{"compound": "GaF3(01-12) with one added GaF3 unit", "system": "ligand transfer F* + Hacac → acac* + HF, which hands acac to the added Ga atom (originally bonded to 6 F), 2.01 nm² cell", "method": "rev-vdW-DF2//r2SCAN+rVV10", "remark": "not checked against measurements", "adsorption energy before reaction (negative if bound) [eV]": -1.88, "reaction energy (from the separated reactants to the adsorbed products, before desorption) [eV]": -0.77, "reaction energy (from the separated reactants to the separated products, in the surface's lowest form found) [eV]": -0.68}